Calculated properties

Crystal	Symmetry	Method	Compression modulus [GPa]
Ca2ZrO4	Pbam	rigid-ion Morse (force field)	134